When a Si atom (in a molecule with no bond to the surface; bonded to 2 H and 2 N) of intact adsorbed SiH2(NEt2)2 on α-cristobalite SiO2(101) with 4.9 single silanols per nm² (coverage 0.61 per nm²) is calculated with PBEsol ΔSCF on r2SCAN+rVV10 geometries (remark: not checked against measurements), the core-level Si 2p3/2 binding-energy shift (relative to Si bonded to 2 H and 2 N in gaseous SiH2(NEt2)2) is 0.44 eV.
When a free-standing HfO2 slab (parent phase: monoclinic P21/c, orientation: (001), cation layers: 6) (after adsorption of 3 H2O per 26 Å² on each of the two surfaces) is calculated with r2SCAN+rVV10 (remark: not checked against measurements), the CN_eff (cation layer 1 from the surface, two-face average) is 6.6, the CN_eff (cation layer 2 from the surface, two-face average) is 6.7 and the CN_eff (cation layer 3 from the surface, two-face average) is 6.8.
When P on O's site in InGaZnO4 (P2/m) (with its cations ordered, on the O site with 2 Ga + 2 Zn neighbours at a mean 2.03 Å, net spin 1 μB at charge +2 and 0 μB at charge +1) is calculated with DD-r2SCAN (remark: one charge is never the lowest (negative U)), the (2+/1+) thermodynamic transition level above the valence band edge is 1.85 eV and the (2+/1+) thermodynamic transition level below the conduction band edge is 2.24 eV.
When the etch step *RuF + *F → RuF2(g) (the Ru is an adatom, and takes F from the terrace) on Ru(0001) with 1.0×10¹⁴ F/cm² on its terrace (surface unit cell of 1.01 nm²) is calculated with RPBE//r2SCAN+rVV10 (remark: not checked against measurements), the reaction energy with the adsorbed products as the final state is 0.34 eV.